{"formula": "Ge3PO4F3", "sg": "R3", "xc": "r²SCAN+rVV10", "mean atomic volume [Å³/atom]": 15.0}